Formula	Space group	Theory	Result
Ti2TaC	P21/m, No. 11	r2SCAN	mass density 8.24 g/cc; energy relative to the most stable decomposition products 84 meV per atom; energy of cohesion 6.72 eV per atom; N(EF) 0.42 per eV per atom
Co10Ni2Pd4N3	I4/mmm, No. 139	r2SCAN	G 94 GPa; modulus of elasticity in tension 246 GPa